compound & space group & system & method & result \\
\hline
PdFeZr$_{4}$ & No. 123 & - & r2SCAN meta-GGA & crystallographic density D$_{x}$ 7.554 g/cm3; average nearest-neighbour interatomic distance 2.845 Å; unit-cell parameter a 3.294 Å; unit cell dimension c 10.68 Å; average distance from the Fe site to its 8 nearest neighbors 2.801 Å \\
Al$_{3}$GaN$_{4}$ & No. 215 & -0.75% isotropic strain within the (001) plane & r2SCAN meta-GGA & crystallographic density D$_{x}$ 4.056 g/cm3; average nearest-neighbour interatomic distance 1.894 Å; minimum distance from Al to its nearest neighbors 1.887 Å; longest Al bond length in the first coordination shell 1.887 Å; ε$_{⊥}$ (normal to the (001) plane) 0.794 % \\
Zr$_{2}$HfC & No. 65 & - & r2SCAN meta-GGA & crystallographic density D$_{x}$ 8.267 g/cm3; average nearest-neighbour interatomic distance 2.270 Å; unit-cell parameter a 4.628 Å; unit-cell parameter b 9.824 Å; unit cell dimension c 3.296 Å; average distance from the Zr site to its 2 nearest neighbors 2.255 Å \\
TiLi$_{2}$I$_{6}$ & No. 148 & - & HSE06+D3 & crystallographic density D$_{x}$ 4.588 g/cm3; average nearest-neighbour interatomic distance 2.784 Å; unit-cell parameter a 7.102 Å; unit cell dimension c 20.47 Å; average distance from the Ti site to its 6 nearest neighbors 2.744 Å \\
Sc$_{3}$AlO$_{6}$ & No. 146 & - & r2SCAN meta-GGA & crystallographic density D$_{x}$ 3.969 g/cm3; average nearest-neighbour interatomic distance 1.973 Å; unit-cell parameter a 5.197 Å; unit cell dimension c 13.84 Å; average distance from the Al site to its 3 nearest neighbors 1.903 Å \\
Rh$_{3}$CoO$_{8}$ & No. 166 & - & r2SCAN+D3(BJ) & crystallographic density D$_{x}$ 6.209 g/cm3; average nearest-neighbour interatomic distance 1.918 Å; unit-cell parameter a 5.960 Å; unit cell dimension c 12.93 Å; avg. distance from Co to its 6 NNs 1.880 Å; avg. distance from Rh to its 6 NNs 1.980 Å \\
NiCoPt$_{2}$Ca$_{2}$P$_{4}$ & No. 21 & - & r2SCAN meta-GGA & crystallographic density D$_{x}$ 7.621 g/cm3; average nearest-neighbour interatomic distance 2.463 Å; unit-cell parameter a 5.682 Å; unit-cell parameter b 9.601 Å; unit cell dimension c 5.687 Å; average distance from the Pt site to its 4 nearest neighbors 2.379 Å \\
PbIn$_{2}$I$_{5}$Cl & No. 1 & - & DFT (PBEsol) & crystallographic density D$_{x}$ 5.276 g/cm3; average nearest-neighbour interatomic distance 2.879 Å; unit-cell parameter a 7.638 Å; unit-cell parameter b 7.766 Å; unit cell dimension c 7.819 Å; average distance from I to the nearest atom 2.924 Å \\
Cu$_{2}$PdZn & No. 123 & - & r2SCAN meta-GGA & crystallographic density D$_{x}$ 9.721 g/cm3; average nearest-neighbour interatomic distance 2.598 Å; avg. distance from Pd to its 8 NNs 2.617 Å; avg. distance from Zn to its 8 NNs 2.617 Å \\
VO$_{3}$ & No. 166 & - & r2SCAN meta-GGA & crystallographic density D$_{x}$ 3.323 g/cm3; unit-cell parameter a 5.188 Å; unit cell dimension c 6.363 Å \\
Sn$_{2}$Mo$_{6}$O & No. 164 & - & r2SCAN meta-GGA & crystallographic density D$_{x}$ 9.866 g/cm3; average nearest-neighbour interatomic distance 2.322 Å; unit-cell parameter a 5.743 Å; unit cell dimension c 4.885 Å; average Mo-site bond length (first coordination sphere) 2.165 Å \\
Al$_{6}$SbAs$_{5}$ & No. 8 & - & r2SCAN meta-GGA & crystallographic density D$_{x}$ 3.679 g/cm3; average nearest-neighbour interatomic distance 2.486 Å; unit-cell parameter a 7.075 Å; unit-cell parameter b 12.26 Å; unit cell dimension c 7.245 Å; lattice angle β of the conventional cell 108.9 ° \\